First-principles data

formula; symmetry; system; method; remark; result
Cs2MnNiI6; P-3m1; -3.6% uniaxial strain along [1-100]; DFT-PBE; -; "max. atomic spin moment m_s 4.299 μB; strain energy E_s 2.718 meV atom⁻¹; uniaxial stress σ (positive in tension) -0.589 GPa"
GaVCGe; P3m1; at 4.5 GPa; DFT (LDA); doubtful; max. atomic spin moment m_s 0.298 μB